Simulation summary

Task: estimate the r2SCAN result for a 2D form of PdTaNbS6 (remark: doubtful: it includes the strain energy of another functional's geometry).
Answer: alloy formation energy referenced to the corresponding PdNb2S6 and PdTa2S6 sheets -0.003 meV atom⁻¹